Compound	Case	Method	Mean surface-adsorbate C-Cu bond length [angstrom]	Mean surface-adsorbate S-Cu bond length [angstrom]	Average total Bader charge of the largest chemisorbed fragment of a molecule [e]	Change in the surface-normal dipole moment per cell compared with the uninhibited surface, positive if its positive end is on the vacuum side [e Å]
bare copper(111)	inhibitor layer of thiophene (bound by thiophene → C4H3S* + ½ H2), surface cell area 1.48 nm², 0.7 molecules nm⁻²	r2SCAN+rVV10	2.18	2.40	-0.41	0.42